Calculated properties

| compound | space group | system | method | remark | result |
|---|---|---|---|---|---|
| TiPbO$_3$ | R3c | - | GGA-PBEsol | doubtful: the cell is unstable against strain in DFT | C$_{11}$ 258.9 GPa; C$_{12}$ 97.21 GPa; C$_{13}$ 59.42 GPa; C$_{33}$ 199.2 GPa; C$_{44}$ -45.42 GPa |
| Sc2TiInO | P4/mmm | at the lattice parameters of Sc2TiAlO | PBEsol+DMFT | - | computed bandgap 0.00 eV |
| SnGeSi | Imm2 | - | GGA-PBEsol | without LO-TO splitting | highest optical phonon frequency at Γ 416 cm⁻¹ |
| PdPtSn2S8 | P-1 | +2.4% biaxial strain in the (100) plane | r2SCAN+D3(BJ) | - | a-axis lattice constant 5.850 angstrom; b lattice parameter 7.345 angstrom; unit cell dimension c 7.346 angstrom; volumetric mass density 5.178 g/cm³; mean NN distance 2.437 angstrom; minimum first-shell distance around S 2.399 angstrom |